- Cu12Zn3Ga (P4/mmm, tetragonal): r²SCAN mean Bader atomic volume of copper 12.0 Å3, mean Bader atomic volume of zinc 11.7 Å3, mean Bader atomic volume of gallium 12.7 Å3